- Ga₂TeSe (R3̄m): PET-OMAD-S (machine-learned potential) lowest optical phonon at the zone centre (negative if imaginary) 83.34 cm⁻¹
- HfSn₂GeO₈ (Cmm2): PBEsol lowest optical phonon at the zone centre (negative if imaginary) 91.01 cm⁻¹, mean electronic relative permittivity 4.673, long-wavelength refractive index (mean over directions) 2.162
- Pb₃SnO₆ (R3̄), at 3 GPa: PBEsol0 lowest optical phonon at the zone centre (negative if imaginary) 61.17 cm⁻¹
- ZnO (F-43m), -2.4% uniaxial strain along [001]: Tersoff (force field) lowest optical phonon at the zone centre (negative if imaginary) 575.2 cm⁻¹